According to HSE06 hybrid DFT, LiTcO4 (F-43m) has a calculated band gap of 5.07 eV. At the HSE06 hybrid DFT level, Ca₅V₃O₁₃ (P6₃/m) shows a largest atomic moment of 0.89 μB, a magnetisation of 0.00 T and a lead of parallel spins over the best other order of -13 meV per magnetic atom. According to r2SCAN meta-GGA, CdSc4Hf(AsO4)6 (Cm) has a bulk modulus of 155 GPa. At the r2SCAN meta-GGA level, LaCeTiO₅ (P2₁/m) (remark: the magnetic order is undecided) shows a net moment of 0.12 μB/atom. At the HSE06 with spin-orbit coupling where it matters, averaged at 300 K, over all directions level, Al₂BiAs (I-42d) shows a mean hole mass in HSE06 of 0.43 mₑ. According to r2SCAN meta-GGA, Co₂Pt₇ (P6₃/mcm) (remark: the magnetic order is undecided) has a net moment of 0.74 μB/atom. At the RPBE level, the YPt₂Cu₆Au₄(011) surface (Immm) (remark: on the Au side of (011), nearest to Cu and Pt) shows an energy of CO2's fragments side by side in RPBE of 0.89 eV. At the r2SCAN meta-GGA level, AcNi₂B₂C (I4/mmm) shows a shear modulus of 69 GPa and a Young's modulus of 182 GPa.